{"formula": "clean RuAl(110)", "case": "surface Ru atom (bonded to 6 Al and 4 Ru, and to P of the adsorbate; level with the adsorbate-free surface's top heavy atom; one of 2 alike) beside reacted PCl3 (split into P (on Al and Ru) and 3 × Cl (on Al and Ru)), surface concentration Γ = 1.00 nm⁻²", "xc": "r²SCAN+rVV10", "remark": "other products may be lower", "minimum Ru–Al bond length [Å]": 2.56, "longest Ru–Al bond [Å]": 2.64, "minimum Ru–Ru bond length [Å]": 2.87, "longest Ru-Ru bond distance [Å]": 3.10, "distance from surface Ru to the bonded P atom of the adsorbate [Å]": 2.20}